Computed values

monoclinic ZrGe<sub>2</sub>O<sub>6</sub> (Cm, No. 8)
functional: r2SCAN
V/N: 10.9 A^3/atom